At the r2SCAN meta-GGA level, the (Al$_{Ga}$ + B$_{Ga}$) complex in wurtzite gallium nitride (P6$_3$mc) (charge +1, Cs symmetry, local vibrational mode: the 3rd highest of 10 found about its light atoms, mostly of atoms other than the defect's B and Al) (remark: further local modes may be missing) shows a share of the mode's kinetic energy (on an N 1.54 Å from the defect's B) of 0.32, a share of the mode's kinetic energy (on an N 1.53 Å from the defect's B, the higher in share of 2 such) of 0.31 and a share of the mode's kinetic energy (on an N 1.53 Å from the defect's B, the lower in share of 2 such) of 0.30.